{"compound": "ordered Si0.75Ge0.25O2", "space_group": "Pmmm", "method": "PET-OMAD-S (machine-learned potential)", "wavenumber of the lowest-lying optical phonon at the Brillouin zone centre (negative if imaginary) [cm⁻¹]": 176.0}
{"compound": "KO", "space_group": "P63/mmc", "method": "DFT-PBEsol", "wavenumber of the lowest-lying optical phonon at the Brillouin zone centre (negative if imaginary) [cm⁻¹]": 78.92, "orientationally averaged electronic relative permittivity εr,∞": 2.665, "zero-frequency electronic refractive index (directional average)": 1.633, "ne − no": 0.053}
{"compound": "ordered Zn2Ta0.5Nb0.5N3", "space_group": "C2", "method": "DFT-PBEsol", "wavenumber of the lowest-lying optical phonon at the Brillouin zone centre (negative if imaginary) [cm⁻¹]": 78.06, "orientationally averaged electronic relative permittivity εr,∞": 7.866, "zero-frequency electronic refractive index (directional average)": 2.805}
{"compound": "magnesium ditantalate (MgTa2O6)", "space_group": "Imm2", "method": "DFT-r2SCAN", "wavenumber of the lowest-lying optical phonon at the Brillouin zone centre (negative if imaginary) [cm⁻¹]": 77.32}
{"compound": "InAg6Al", "space_group": "P4/mmm", "method": "PET-MAD-S 1.6 (machine-learned potential)", "wavenumber of the lowest-lying optical phonon at the Brillouin zone centre (negative if imaginary) [cm⁻¹]": 62.65}
{"compound": "Sr2LaCu", "space_group": "P4mm", "method": "PET-OMat-S (machine-learned potential)", "wavenumber of the lowest-lying optical phonon at the Brillouin zone centre (negative if imaginary) [cm⁻¹]": 48.68}
{"compound": "B20 manganese silicide", "method": "PET-OMat-S (machine-learned potential)", "wavenumber of the lowest-lying optical phonon at the Brillouin zone centre (negative if imaginary) [cm⁻¹]": 195.4}
{"compound": "HfFe5", "space_group": "F-43m", "system": "+3.6% uniaxial strain along [110]", "method": "DFT-PBEsol", "wavenumber of the lowest-lying optical phonon at the Brillouin zone centre (negative if imaginary) [cm⁻¹]": 148.3}
{"compound": "CdIr2Sn2", "space_group": "P-3m1", "method": "HISS", "wavenumber of the lowest-lying optical phonon at the Brillouin zone centre (negative if imaginary) [cm⁻¹]": 80.50}
{"compound": "PdAu2Sn4", "space_group": "R-3m", "system": "+3% uniaxial strain along [0001]", "method": "DFT-HSE06", "wavenumber of the lowest-lying optical phonon at the Brillouin zone centre (negative if imaginary) [cm⁻¹]": 28.61}
{"compound": "TiRh2Ga", "space_group": "I4/mmm", "method": "PET-OMat-S (machine-learned potential)", "wavenumber of the lowest-lying optical phonon at the Brillouin zone centre (negative if imaginary) [cm⁻¹]": 137.4}
{"compound": "MgBi2O6", "space_group": "P42/mnm", "method": "BEEF-vdW", "wavenumber of the lowest-lying optical phonon at the Brillouin zone centre (negative if imaginary) [cm⁻¹]": 65.39}
{"compound": "SnGe6C", "space_group": "P3m1", "system": "+2.25% uniaxial strain along [0001]", "method": "GFN1-xTB (tight binding)", "wavenumber of the lowest-lying optical phonon at the Brillouin zone centre (negative if imaginary) [cm⁻¹]": 20.64}
{"compound": "SiSTe", "space_group": "R-3m", "system": "-1.5% biaxial strain in the (0001) plane", "method": "HSE06+D3(BJ)", "wavenumber of the lowest-lying optical phonon at the Brillouin zone centre (negative if imaginary) [cm⁻¹]": 30.17}
{"compound": "monoclinic hafnium(IV) oxide", "space_group": "P21/c", "system": "+4.5% shear strain between [100] and [010]", "method": "DFT-r2SCAN", "wavenumber of the lowest-lying optical phonon at the Brillouin zone centre (negative if imaginary) [cm⁻¹]": 104.0, "orientationally averaged electronic relative permittivity εr,∞": 4.542, "zero-frequency electronic refractive index (directional average)": 2.131, "measured": "HfO2 (monoclinic, P21/c): refractive index 1.88 (film, at 630 nm, sputtered 120 min, 410 nm thick, spectrophotometry); unstrained HfO2 (phase not stated): electronic permittivity 4 (refractive index squared)"}
{"compound": "barium aluminum niobate (Ba2AlNbO6)", "space_group": "Fm-3m", "method": "DFT-r2SCAN", "wavenumber of the lowest-lying optical phonon at the Brillouin zone centre (negative if imaginary) [cm⁻¹]": 139.5, "average lattice thermal conductivity at 300 K [W/m·K]": 8.436, "average κL at 300 K (isotopically pure) [W/m·K]": 8.470}